We ran r²SCAN on Mg and Ti co-doped wurtzite GaN (8.33% and 8.33% of cation sites, respectively) ((0001) film, +2% biaxial strain, one Ga40Mg4Ti4N48 SQS, single-domain) (remark: not checked against measurements) and found that its piezoelectric constant e33 is 1.27 C m⁻², its piezoelectric constant e31 is -0.20 C m⁻², its piezoelectric constant e15 is -0.13 C m⁻² and its e31,eff of a substrate-clamped thin film is -0.60 C m⁻².
When wz-AlN with a cation-site Sc concentration of 25% ((0001) film, +3% biaxial strain, one Al36Sc12N48 SQS, single-domain) is calculated with r²SCAN (remark: not checked against measurements), the piezoelectric constant e33 is 3.11 C m⁻², the piezoelectric constant e31 is -0.59 C m⁻², the piezoelectric constant e15 is -0.07 C m⁻² and the e31,eff of a substrate-clamped thin film is -2.71 C m⁻².
We ran HSE on polar orthorhombic (Pca21) ZrO2 with Ce on 12.5% of the cation sites (stress-free, one quasi-random Zr28Ce4O64 cell, single domain, axis 1 the long one and 3 along the polarization as counted from fluorite) (remark: not checked against measurements) and found that its piezoelectric constant e33 is -1.49 C m⁻², its piezoelectric constant e31 is -1.90 C m⁻², its piezoelectric constant e32 is -1.74 C m⁻², its piezoelectric constant e15 is -0.27 C m⁻² and its piezoelectric constant e24 is 0.65 C m⁻².
We ran r²SCAN on polar Pca2₁ ZrO2 containing In on 12.5% of cation sites together with compensating O-site vacancies on 3.12% of O sites (cell and ions relaxed to zero stress, single Zr28In4O62 SQS cell, single-domain state, 1 along the long axis, 3 along P measured from the fluorite phase) (remark: not checked against measurements) and found that its piezoelectric constant e33 is -1.42 C m⁻², its piezoelectric constant e31 is -1.83 C m⁻², its piezoelectric constant e32 is -1.67 C m⁻², its piezoelectric constant e15 is -0.20 C m⁻² and its piezoelectric constant e24 is 0.65 C m⁻².
We ran LDA on wurtzite Al0.75Sc0.25N with In on 12.5% of the cation sites (stress-free, one quasi-random Al30Sc12In6N48 cell, single domain) (remark: not checked against measurements) and found that its piezoelectric constant e33 is 2.18 C m⁻², its piezoelectric constant e31 is -0.73 C m⁻², its piezoelectric constant e15 is -0.33 C m⁻² and its e31,eff of a substrate-clamped thin film is -1.93 C m⁻².
We ran LDA on Be and Ge co-doped wurtzite AlN (25% and 25% of cation sites, respectively) (zero stress, one Al24Be12Ge12N48 special quasirandom structure (SQS), single-domain) (remark: not checked against measurements) and found that its piezoelectric constant e33 is 1.13 C m⁻², its piezoelectric constant e31 is -0.45 C m⁻², its piezoelectric constant e15 is -0.27 C m⁻² and its e31,eff of a substrate-clamped thin film is -0.73 C m⁻².
When wz-Al0.75Sc0.25N with a cation-site Y concentration of 16.7% ((0001) film, +3% biaxial strain, one Al28Sc12Y8N48 SQS, single-domain) is calculated with GGA-PBEsol (remark: not checked against measurements), the piezoelectric constant e33 is 3.90 C m⁻², the piezoelectric constant e31 is -0.79 C m⁻², the piezoelectric constant e15 is -0.12 C m⁻² and the e31,eff of a substrate-clamped thin film is -4.65 C m⁻².
We ran r²SCAN on In and Gd co-doped wurtzite AlN (12.5% and 12.5% of cation sites, respectively) (zero stress, one Al36In6Gd6N48 special quasirandom structure (SQS), single-domain) (remark: not checked against measurements) and found that its piezoelectric constant e33 is 1.53 C m⁻², its piezoelectric constant e31 is -0.63 C m⁻², its piezoelectric constant e15 is -0.39 C m⁻² and its e31,eff of a substrate-clamped thin film is -1.21 C m⁻².
When polar Pca2₁ HfO2 containing Bi on 6.25% of cation sites together with compensating O-site vacancies on 1.56% of O sites (cell and ions relaxed to zero stress, single Hf30Bi2O63 SQS cell, single-domain state, 1 along the long axis, 3 along P measured from the fluorite phase) is calculated with GGA-PBEsol (remark: not checked against measurements), the piezoelectric constant e33 is -1.28 C m⁻², the piezoelectric constant e31 is -1.69 C m⁻², the piezoelectric constant e32 is -1.47 C m⁻², the piezoelectric constant e15 is -0.29 C m⁻² and the piezoelectric constant e24 is 0.62 C m⁻².
When Y-doped wurtzite Zn0.67Mg0.33O with Y on 12.5% of cation sites and charge-compensating vacancies on 6.25% of cation sites (zero stress, one Zn23Mg16Y6O48 special quasirandom structure (SQS), single-domain) is calculated with HSE (remark: not checked against measurements), the piezoelectric constant e33 is 1.66 C m⁻², the piezoelectric constant e31 is -0.51 C m⁻², the piezoelectric constant e15 is -0.43 C m⁻² and the e31,eff of a substrate-clamped thin film is -1.47 C m⁻².
When Zn and Zr co-doped wurtzite Al0.75Sc0.25N (2.08% and 2.08% of cation sites, respectively) (zero stress, one Al34Sc12ZrZnN48 special quasirandom structure (SQS), single-domain) is calculated with r²SCAN (remark: not checked against measurements), the piezoelectric constant e33 is 2.15 C m⁻², the piezoelectric constant e31 is -0.67 C m⁻², the piezoelectric constant e15 is -0.27 C m⁻² and the e31,eff of a substrate-clamped thin film is -1.78 C m⁻².
When Al,Sc-codoped polar orthorhombic (Pca2_1) Hf0.5Zr0.5O2 with Al on 6.25% and Sc on 6.25% of the cation sites and compensating vacancies on 3.12% of the O sites (cell and ions relaxed to zero stress, single Hf14Zr14Al2Sc2O62 SQS cell, single-domain state, 1 along the long axis, 3 along P measured from the fluorite phase) is calculated with LDA (remark: not checked against measurements; a more distorted form of the stress-free polar phase is lower), the piezoelectric constant e33 is -1.80 C m⁻², the piezoelectric constant e31 is -0.91 C m⁻², the piezoelectric constant e32 is -1.70 C m⁻², the piezoelectric constant e15 is -0.08 C m⁻² and the piezoelectric constant e24 is 0.97 C m⁻².
We ran LDA on the polar Pca2₁ phase of Hf0.5Zr0.5O2 with 12.5 cat.% La and 6.25 cat.% W (cell and ions relaxed to zero stress, single Hf13Zr13La4W2O64 SQS cell, single-domain state, 1 along the long axis, 3 along P measured from the fluorite phase) (remark: not checked against measurements) and found that its piezoelectric constant e33 is -1.84 C m⁻², its piezoelectric constant e31 is -0.90 C m⁻², its piezoelectric constant e32 is -0.72 C m⁻², its piezoelectric constant e15 is -0.06 C m⁻² and its piezoelectric constant e24 is 1.15 C m⁻².
We ran r²SCAN on Mg and Ta co-doped wurtzite AlN (16.7% and 8.33% of cation sites, respectively) ((0001) film, +1% biaxial strain, one Al36Mg8Ta4N48 SQS, single-domain) (remark: not checked against measurements) and found that its piezoelectric constant e33 is 2.01 C m⁻², its piezoelectric constant e31 is -0.49 C m⁻², its piezoelectric constant e15 is -0.19 C m⁻² and its e31,eff of a substrate-clamped thin film is -1.34 C m⁻².
We ran GGA-PBEsol on wz-AlN with a cation-site In concentration of 4.17% (zero stress, one Al46In2N48 special quasirandom structure (SQS), single-domain) (remark: not checked against measurements) and found that its piezoelectric constant e33 is 1.53 C m⁻², its piezoelectric constant e31 is -0.63 C m⁻², its piezoelectric constant e15 is -0.35 C m⁻² and its e31,eff of a substrate-clamped thin film is -1.10 C m⁻².
When polar Pca2₁ Hf0.5Zr0.5O2 containing Er on 6.25% of cation sites together with compensating O-site vacancies on 1.56% of O sites ((111)-oriented film, ε = 0% (biaxial), one Hf15Zr15Er2O63 special quasirandom structure, monodomain, x1 along the long cell axis, x3 along P referenced to fluorite) is calculated with LDA (remark: not checked against measurements), the piezoelectric constant e33 is -1.42 C m⁻², the piezoelectric constant e31 is -0.86 C m⁻², the piezoelectric constant e32 is -1.41 C m⁻², the piezoelectric constant e15 is -0.09 C m⁻² and the piezoelectric constant e24 is 0.74 C m⁻².